1. B2SO6 [C2/m, monoclinic]: r2SCAN+rVV10 bulk modulus K 34 GPa
2. La2Tm3Ru2 [P-1], (111) surface: DFT-PBEsol electron work function 2.6 eV
3. Ca5Pt2 [R-3m]: DFT-r2SCAN bulk modulus K 23 GPa
4. VAgCs2Te4 [Fddd, orthorhombic]: DFT-HSE06 calculated E_gap 1.4 eV
5. (110) Pd2Co2Ta3 surface [I4/mmm, tetragonal]: DFT-r2SCAN surface formation energy 2.3 J m⁻²
6. Hg11O4I2BrCl [P1, triclinic]: r2SCAN+rVV10 volume per atom 25 Å³ per atom
7. VTiO4 [Pma2, orthorhombic]: DFT-HSE06 calculated smallest direct gap 2.65 eV, ρ_calc 4.05 g/cm^3, decomposition energy (negative if stable) 27 meV per atom
8. Al2InZr [P4/mmm, tetragonal]: DFT-r2SCAN shear modulus 45 GPa, modulus of elasticity 117 GPa
9. ordered Cd0.5Zn0.5I2 [P-3m1, trigonal]: r2SCAN+rVV10 magnetic moment per atom 0.0 μB per atom
10. RhZrGe [Pnma, orthorhombic]: DFT-r2SCAN formation enthalpy -1.0 eV/atom
11. Hg2AgCsSi2Te6 [P2/c, monoclinic]: r2SCAN+rVV10 ρ_calc 5.57 g/cm^3, decomposition energy (negative if stable) 23 meV per atom, cohesive energy per atom 2.81 eV/atom
12. (001) VNbO5 surface [P4/n, tetragonal]: band alignment in G0W0 (on r2SCAN's bands) quasiparticle ionisation energy (IE) from G_0W_0 9.84 eV, electron affinity χ of the lowest-energy surface from G_0W_0 6.21 eV
13. (013) Zr2InTl3O10 surface [P21/m, monoclinic], against: water: band alignment (HSE06, as a correction to r2SCAN) (remark: about 0.4 eV more on a face of like energy) energy difference E_C − E(H⁺/H₂) at pH 7 (HSE06, vacuum scale) -1.84 eV, lesser of the available HER and OER overpotentials in neutral water at the HSE06 level -1.84 eV
14. ScAl3N4 [Cm], (010) surface: DFT-r2SCAN E_vac − E_VBM 5.0 eV
15. AgLiSiTe3 [Cc, monoclinic]: r2SCAN+rVV10 bulk modulus K 31 GPa
16. alpha-tetraarsenic tetrasulfide: optB86b-vdW formation enthalpy -0.1 eV/atom; vs measured: formation enthalpy = -36.4 kJ/mol for AsS (realgar (α), 298 K)